Calculated properties

## the reaction AlH(CH3)2F* + RuF4* → Al(CH3)2F* + RuHF4* on Al/Ru-terminated RuAl(110)
optB88-vdW//rev-vdW-DF2 results
remark: this method puts whole depositions too far uphill
reaction energy E_rxn, non-interacting separate adsorbates: 0.21 eV

## a bilayer of α-In2Se3-type In2Te3 (fourfold side up) on α-In2Se3-type In2Te3 (fourfold side down) in AbBcA BaCcB stacking, sites lettered from the bottom, anions in capitals
HSE06-D3(BJ) on r2SCAN+rVV10 geometries results
remark: not checked against measurements; a layer's own planes slip at some shifts, so it may keep its form only by symmetry
electrostatic potential jump from the vacuum below to the vacuum above: 47.0 mV

## α-Ge, complex of a substitutional Ga dopant and a single vacancy, at the measured lattice, charge 0, spin 1/2, about Cs symmetry, nucleus: Ge with 4 Ge at 2.45 to 2.46 Å, 4.15 Å from the atom with the most spin, mean of 2 alike
hybrid DFT (HSE06) results
remark: sensitive to the k-mesh; rough, as it's sensitive to the k-mesh; the isotropic part lacks core polarization
⁷³Ge isotropic HF parameter a: -13.7 MHz
⁷³Ge axial hyperfine parameter b (defined by A∥ = a + 2b): -1.98 MHz

## α-cristobalite SiO2(101) with a single-silanol density of 4.9 nm⁻², reaction O-H* + SiCl4 + MeNH2 → O-SiCl3* + MeNH2·HCl (first ligand exchange), cell area 1.63 nm²
HSE06-D3(BJ)//r2SCAN+rVV10 results
calculated energy gap of the unreacted thin slab including surface states: 7.75 eV
top of the slab's occupied states referenced to vacuum before the step: -9.19 eV
vacuum-referenced LUMO level of the slab prior to the reaction: -1.44 eV
calculated band gap of the thin slab after the reaction step (surface states included, any gas-phase product removed): 7.53 eV
vacuum-referenced highest occupied level of the reacted slab once any volatile product has desorbed: -8.99 eV
slab ε_LUMO referenced to the vacuum level (after the step, any evolved gas removed): -1.46 eV

## cubic diamond (C), complex of a substitutional Be dopant and a substitutional O dopant, charge -1, spin 1/2, about Cs symmetry, nucleus: C with 4 C at 1.53 to 1.55 Å, 2.33 Å from the atom with the most spin
PBEsol on HSE06 geometries results
isotropic ¹³C hyperfine coupling constant: 33.9 MHz
axial component b of the carbon-13 hyperfine tensor (A∥ = a + 2b): 3.62 MHz
spin-up minus spin-down electron count in the atom's Voronoi cell: 0.033 electrons

## Al(CH3)2Cl adsorbed on (110)-oriented, Al/Ni-terminated NiAl after prior adsorption of 3.2 PF3 per nm², supercell area of 0.94 nm²
r2SCAN+rVV10//rev-vdW-DF2 results
remark: the same calculation in rev-vdW-DF2 missed its lab check on clean surfaces; it may split as it lands
E_ad (negative = bound): -1.03 eV
change in adsorbate binding energy from the clean surface (positive = weakened, negative = strengthened): 0.25 eV

## sinoite (Si2N2O), complex of a N antisite on the O site and an O antisite on the N site, lowest-energy configuration for each charge state
DFT (r2SCAN) results
remark: not checked against measurements
ΔV_rel (q = +1, E_F = E_V): -1.8 Å^3
trace of the relaxation volume tensor for q = +1, E_F at the CBM: 8.8 Å^3

## Mo-for-Ti substitution at the (113) twin interface in TiSi2 with the C54 structure, one impurity atom per 0.72 nm², a being the shortest cell edge and c the longest
RPBE results
remark: not checked against measurements
solute segregation energy to the energetically preferred site from a substitutional site in bulk TiSi2 (negative if bound): -0.05 eV

## OH-terminated m-HfO2(-111) (terminal OH: 2.3 nm⁻², bridging OH: 2.3 nm⁻²), surface O atom (bonded to 2 Hf, and to Ta of the adsorbate; 0.6 Å below the adsorbate-free surface's top heavy atom) beside the adsorbed product of the step O-H* + Ta(NMe2)5 → O-Ta(NMe2)4* + HNMe2, surface coverage 0.76 nm⁻²
r2SCAN+rVV10 results
remark: the product may have lower forms
minimum bond distance r_min(O–Hf): 2.08 Å
maximum O–Hf bond length: 2.21 Å
bond length between surface O and adsorbate Ta: 1.97 Å

## bare GaAs(110), reaction WF6 → WF5* + F* (dissociative adsorption), 1.35 nm² cell
transition-state theory on RPBE//r2SCAN+rVV10 results
remark: r2SCAN+rVV10 missed its lab check on barriers
log10 of the reaction rate per free site in s⁻¹ from the gas at 1 Torr and 100 °C: -15.6
log10 of the reaction rate per free site in s⁻¹ from the gas at 1 Torr and 200 °C: -12.1
log10 of the reaction rate per free site in s⁻¹ from the gas at 1 Torr and 300 °C: -9.8
log10 of the reaction rate per free site in s⁻¹ from the gas at 1 Torr and 400 °C: -8.1

## tetragonal (P42/nmc) ZrO2 with La on 9.38% of the cation sites and V on 9.38% of the cation sites, stress-free, one quasi-random Zr26La3V3O64 cell
HSE06 on r2SCAN+rVV10 geometries results
remark: not checked against measurements; the tetragonal cell is distorted, and is tetragonal only on average
calculated E_g (counting any defect levels): 3.73 eV

## homogeneous gas reaction RuF5 + CH3 → RuF4 + CH3F (abstraction route)
ωB97X-D3(BJ) results
change in entropy from reactants to products at 298 K and 1 bar: 9.7 J/(mol K)
zero-point energy correction to the reaction enthalpy: 17.8 kJ mol⁻¹

## H3O⁺-mediated V–O bond hydrolysis in VO(OH)2–OVO(OH)2 (V2O5 cluster model) in aqueous solution, 3 additional explicit water molecules, 1 M etchant, hydrolysis
LC-ωPBE-D3(BJ)/SMD//B3LYP-D4 results
remark: this method missed its lab check; includes the metal's uptake of water; the metal may hold too few waters; forms with a further bridge, which can be much lower, were left out
reactant-complex free energy at 25 °C, referenced to the free reactants: 48.0 kJ mol⁻¹

## thermal ALD of CuAl2 on Al/Cu-terminated θ-CuAl2(101) from Cu(P(CH3)3)Cp, then Al(N(CH3)2)3, then H2, doses: 10 Pa for 2 s then 100 Pa for 10 s then 100 Pa for 10 s, with 5 s purges
a mean-field microkinetic model on RPBE//rev-vdW-DF2 (worse than guessing on published processes) results
remark: this model missed its lab check; the precursor already loosens a ligand as it lands; the model has no sink for the precursor's carbon, so any that stays limits growth; saturation is unsure, as dense layers rebuild the surface; self-limited growth, off the film's composition; the amount may depend on the film's assumed reach
net Al growth per cycle at 300 °C: 3.0 atoms/nm²
net Cu growth per cycle at 300 °C: 6.7 atoms/nm²
net Al growth per cycle at 400 °C: 9.7 atoms/nm²
net Cu growth per cycle at 400 °C: 10 atoms/nm²

## amorphous In-Zn oxide (In:Zn = 2:1), O atom (bonded to 2 In and 2 Zn; 3.48 Å from the defect) at two interstitial H from a split H2 (charge 0; as one H on metal and a hydroxyl; the metals nearest to either H are Zn at 1.7 Å, In at 2.1 Å, In at 2.6 Å, In at 2.8 Å and In at 2.9 Å)
HSE06 on r2SCAN geometries results
remark: such values missed their lab check; a learned potential made the glass
C_Q(¹⁷O): 3.46 MHz

## gas-phase dissociation SnH(NMe2)⁺ → SnH + NMe2⁺ (rearranged)
ωB97M-V//ωB97X-D3(BJ) results
remark: not checked against measurements
dissociation energy at 0 K: 0.67 eV

## Σ75 (7-51)[11-2] symmetric tilt grain boundary in rock-salt HfN
r2SCAN + Landauer transport results
remark: this method missed its lab check on pure metals' clean boundaries; may not be converged
resistance-area product: 1.30 fΩ m²
mean probability of electron backscattering at the interface: 59.9 %
Landauer G/A: 0.4617 ×10¹⁵ S/m²

## pristine (-111) facet of m-ZrO2, surface O atom (bonded to 2 Zr, and to B of the adsorbate; level with the adsorbate-free surface's top heavy atom) beside intact adsorbed BF3, surface coverage 0.75 nm⁻²
r2SCAN ΔSCF on r2SCAN+rVV10 geometries results
remark: its lab check passed, but had no case like this
E_B(O 1s) (adsorbate-free surface E_vac = 0, calibrated to one experimental line): 535.85 eV
ΔBE(O 1s) vs. the substrate peak: 0.70 eV
O 1s BE shift from the substrate line (initial-state part only): -0.31 eV
core-hole screening contribution to the O 1s BE shift relative to the substrate signal: 1.01 eV

## ZrAl3 [I4/mmm], cleavage on the (001) plane, D023 structure, cut between atomic planes 2.14 Å apart, with 1 Al per cell outermost on one side and 2 Al per cell on the other
DFT (r2SCAN) results
remark: r2SCAN probably overstates the clean faces' magnetism
cleavage stress σ at an opening of 0.15 Å (unrelaxed): 9.67 GPa
cleavage stress σ at an opening of 0.3 Å (unrelaxed): 16.0 GPa
cleavage stress σ at an opening of 0.45 Å (unrelaxed): 19.5 GPa
cleavage stress σ at an opening of 0.6 Å (unrelaxed): 21.1 GPa
cleavage stress σ at an opening of 0.67 Å (unrelaxed): 21.2 GPa
cleavage stress σ at an opening of 0.8 Å (unrelaxed): 20.8 GPa

## indium gallium oxide (amorphous, 1 In per 5 Ga), Ga atom (bonded to 6 O; to 5 O without the defect; 3.88 Å from the defect) at interstitial H (charge -1; as H on metal; nearest metals Ga at 1.6 Å, In at 2.1 Å, Ga at 3.0 Å, Ga at 3.0 Å and Ga at 3.3 Å)
DFT (r2SCAN) results
remark: not checked against measurements; a learned potential made the glass; usually not the lowest form at this charge; without the cell's charged background, about 0.2 eV higher per unit of positive charge; with the core hole its sign may differ
initial-state Ga 1s core-level binding energy shift relative to the Ga average in the defect-free film: -0.55 eV
ΔE_B(Ga 1s, initial state) with respect to the same site in the defect-free cell: -0.51 eV

## As-terminated GaAs(001) capped with Al2O3, As atom (bonded to 2 Ga at 2.39 to 2.48 Å and 1 Al at 2.56 Å; 4.8 Å from the defect's centre; 0.7 Å into the GaAs from the interface) at an As dangling bond (backed by two Ga and one Al) (charge -1; 0.7 Å into the GaAs from the interface) in a stack
r2SCAN ΔSCF on HSE06 geometries results
remark: atoms' shifts narrowly missed their lab check; one small model of the interface
As 3d binding energy shift referenced to the average in the interior of defect-free GaAs: -0.92 eV

## amorphous Ga-Zn oxide (Ga:Zn = 1:2), O atom (neighbours Ga at 1.89 Å (which has 3 O), Ga at 1.89 Å (5 O), Zn at 1.96 Å (4 O); 3.18 Å from the defect) at an O vacancy (charge 0; the missing O was bonded to 2 Ga and 1 Zn; nearest metals Zn at 1.5 Å, Ga at 1.9 Å, Ga at 2.4 Å, Ga at 2.9 Å and Zn at 3.2 Å)
DFT (r2SCAN) results
remark: not checked against measurements; a learned potential made the glass; includes a lasting rearrangement of the glass; with the core hole its sign may differ
initial-state O 1s core-level binding energy shift relative to the O average in the defect-free film: -0.57 eV
ΔE_B(O 1s, initial state) with respect to the same site in the defect-free cell: -0.84 eV

## 1L MgCl2 on 1L SnS2 with parallel alignment and AbC-AbC stacking order, stacking notation starts at the bottom, capitals mark anions, common in-plane lattice imposed on the layers
r2SCAN+rVV10 results
remark: not checked against measurements
calculated E_g: 1.95 eV

## cubic InSb [F-43m], substitutional O on the Sb site at the (111) intrinsic stacking fault, in the q = +1 charge state
r2SCAN (VASP) results
Bader charge of O at the site nearest the fault plane: -1.1 e
minimum O–In separation for the site nearest the fault plane: 2.218 Å
off-center displacement of O at the site closest to the fault plane: 0.70 Å
Bader charge on O in the bulk-like region far from the fault: -1.1 e
distance from O to its nearest In neighbor in the bulk-like region far from the fault: 2.221 Å
off-center displacement of O far from the fault: 0.63 Å

## excess boron atom in a-W2N, in one cell, at the most stable site, with nearby atoms W 2.14, W 2.21, W 2.32, W 2.34, W 2.37, W 2.59, W 2.60 Å away, without zero-point energy
RPBE on rescaled r2SCAN geometries results
remark: not checked against measurements; a cell of the glass isn't fully settled; a learned potential made the glass
solution energy per atom at the lowest-energy site, referenced to α-rhombohedral B: -1.01 eV

## clean (100) surface of TiN, surface Ti atom (bonded to 5 N, and to Cl of the adsorbate; level with the adsorbate-free surface's top heavy atom; one of 3 alike) beside intact adsorbed GaCl3, surface coverage 0.86 nm⁻²
r2SCAN+rVV10 results
remark: partly dissociated, with a bond stretched by over 18%; at best metastable, as a reacted form is lower
minimum bond distance r_min(Ti–N): 2.08 Å
maximum Ti–N bond length: 2.19 Å
bond length between surface Ti and adsorbate Cl: 2.45 Å

## amorphous phase of In-Ga-Zn-O with 3:1:1 cation stoichiometry, O atom (bonded to 2 In and 1 Ga; 3.06 Å from the defect) at an O vacancy with one H 3.6 Å away (charge -1; as H on metal; the missing O was bonded to 3 In; the metals nearest to the vacant site are Ga at 1.7 Å, In at 1.7 Å, In at 2.3 Å, In at 3.1 Å and In at 3.1 Å)
DFT (r2SCAN) results
remark: not checked against measurements; a learned potential made the glass; it may ionize in a larger cell; metals trap two of the electrons, and in HSE06 such forms are almost never as stable as charge +1; without the cell's charged background, about 0.2 eV higher per unit of positive charge; with the core hole its sign may differ
initial-state O 1s core-level binding energy shift relative to the O average in the defect-free film: 0.31 eV
ΔE_B(O 1s, initial state) with respect to the same site in the defect-free cell: -0.14 eV

## cleavage of the Zn–O bond in the Zn(OH)(H2O)2–OGa(OH)2(H2O) cluster (a model of In, Ga, Zn or Sn oxide, e.g. IGZO or ITO) by aqueous HF2⁻, 3 additional explicit water molecules, 1 M etchant, pathway in which the metal first binds the incoming group
ωB97M-V/SMD//B3LYP-D4 results
remark: this method missed its lab check; includes the metal's uptake of water; the metal may hold too few waters; forms with a further bridge, which can be much lower, were left out
reactant-complex free energy at 25 °C, referenced to the free reactants: -22.5 kJ mol⁻¹
first transition-state free energy referenced to the reactants at infinite separation (zinc–fluorine bond formation, 25 °C): -3.1 kJ mol⁻¹
Gibbs free energy of the first intermediate (bond intact, new non-water ligand on the metal) relative to the separated reactants at 25 °C: -33.8 kJ mol⁻¹
ΔG of TS2 vs. separated reactants (Zn–F formation, 25 °C): -18.0 kJ mol⁻¹
relative Gibbs energy ΔG of INT2 (bond uncleaved, incoming non-water group bound to the metal, 25 °C, separated reactants as zero): -37.8 kJ mol⁻¹

## freestanding (001)-oriented monoclinic Hf0.5Zr0.5O2 (P21/c) thin film with a thickness of 6 cation layers, Hf and Zr in alternate planes, 2×1 cell, bare, doped with 1 Ta for Hf and 1 N for O per 53 Å² cell, dopants in the second cation layer at the face with the lower vacuum level before doping
r2SCAN+rVV10 results
remark: not checked against measurements
dissolution energy of monoclinic TaON in the host, releasing monoclinic HfO2: 0.426 eV per Ta
dopant-induced change in the vacuum energy difference across the slab (surface with higher E_vac before doping minus the opposite surface): 0.21 eV

## loss of one H atom from adsorbed CH3C(O)CHC(CH2)O to the Ir(100) surface, leaving CH2C(O)CHC(CH2)O* and H*
rev-vdW-DF2 results
TS C···H distance (bond cleavage): 1.30 Å
imaginary frequency of the transition state (magnitude, rigid slab): 310 cm-1
net adsorbate charge at the transition state from Bader analysis: -0.78 e
ZPE(TS) − ZPE(reactant state): -0.12 eV

## wurtzite GaN [P63mc], Mn on Ga's site next to a vacancy of N, charge +3, spin 2, about Cs symmetry, nucleus: N with 1 Mn at 1.91 Å and 3 Ga at 1.97 to 1.99 Å, 1.91 Å from the atom with the most spin
hybrid DFT (HSE06) results
atomic p spin population ρ_p (PAW sphere): -0.074 electrons

## zinc-blende GaP, Pd incorporated on the Ga sublattice, charge 0, spin 3/2, about Td symmetry, nucleus: P with 4 Ga at 2.36 to 2.37 Å, 5.94 Å from the atom with the most spin, mean of 12 alike
r2SCAN on HSE06 geometries results
remark: the ground state is unsure; the isotropic part lacks core polarization
³¹P isotropic hyperfine interaction a_iso: 17.2 MHz
³¹P anisotropic hyperfine coupling constant b (A∥ = a + 2b): 4.14 MHz